Calculated properties

Sn5In, (010) thin film, thickness ≈ 14 Å, indexed as {110} in the underlying tetragonal cell | GGA-PBEsol | electronic density of states near the Fermi level (within about 0.2 eV): 0.494 states/eV per atom
NbHf2CN2 in #107, (110)-oriented surface, film thickness 11.2 Å | rMS-RPBEl | electronic density of states near the Fermi level (within about 0.2 eV): 0.302 states/eV per atom
InWO4 in #14, (010)-oriented surface, film thickness 7.2 Å | r2SCAN+rVV10 | electronic density of states near the Fermi level (within about 0.2 eV): 0.378 states/eV per atom
V5Ti, (110) thin film, parent-cubic {211} orientation, with a thickness of about 14 Å | r²SCAN | electronic density of states near the Fermi level (within about 0.2 eV): 1.372 states/eV per atom